Calculated properties

S substituting for Ti at the coincidence interface of C54 TiSi2(001) with two sheets of graphene, one solute atom per 0.59 nm², matched at 1:4 surface cells, rotated by 0.1°, graphene strained by -2.8% and -3.4%, with a the shortest axis and c the longest | rev-vdW-DF2 (remark: not checked against measurements; an idealized interface, with no sites tried inside the graphene; the solute relaxes over 1 Å off that site) | segregation energy at the most stable site, relative to a substitutional site in bulk TiSi$_{2}$ (negative = favorable segregation) -3.24 eV
Si substitution for Ti at the (011) TB of C54 TiSi$_{2}$, one antisite atom per 1.13 nm², with a the shortest axis and c the longest | DFT-r2SCAN (remark: not checked against measurements) | segregation energy at the most stable site, relative to a substitutional site in bulk TiSi$_{2}$ (negative = favorable segregation) -0.84 eV
Cl substituting for Si at the coincidence interface of C54 TiSi2(001) with Si-terminated 3C-SiC(111), substituting on the most compressed Si site, one solute atom per 0.59 nm², matched at 3:7 surface cells, rotated by 10.7°, SiC strained by 1.6% and 1%, with a the shortest axis and c the longest | DFT-r2SCAN (remark: not checked against measurements; an idealized interface, with no sites tried inside the SiC) | energy of the segregated solute minus that of the solute on a substitutional site in bulk TiSi$_{2}$ -0.35 eV
Al substituting for Ti at the coincidence interface of C54 TiSi2(001) with Ru(0001), substituting on the most open Ti site, one solute atom per 0.79 nm², matched at 1:3 surface cells, rotated by 29.9°, Ru strained by 2% and 1.4%, with a the shortest axis and c the longest | DFT-r2SCAN (remark: not checked against measurements; an idealized interface, with no sites tried inside the Ru) | energy of the segregated solute minus that of the solute on a substitutional site in bulk TiSi$_{2}$ -0.37 eV
Al substituting for Ti at the coincidence interface of C54 TiSi2(001) with Ta-terminated WC-type TaN(0001), one solute atom per 1.38 nm², matched at 7:19 surface cells, rotated by 4.2°, TaN strained by -1.2% and -1.8%, with a the shortest axis and c the longest | DFT-r2SCAN (remark: not checked against measurements; an idealized interface, with no sites tried inside the TaN; the host has moments that may be an artifact) | segregation energy at the most stable site, relative to a substitutional site in bulk TiSi$_{2}$ (negative = favorable segregation) -1.93 eV